Computed values

At the r2SCAN level, chalcopyrite BeSiAs2 [I-42d] shows a calculated direct band gap of 1.343 eV. According to DD-RSH-CAM, LaGeN2F [Cmcm] has a calculated direct band gap of 3.351 eV. At the evGW0@r²SCAN level, Sn2Pb2S2TeSe [Pm] shows a calculated direct band gap of 1.395 eV. According to r2SCAN, Al6P3As2Sb [P-4m2] has a calculated direct band gap of 1.269 eV.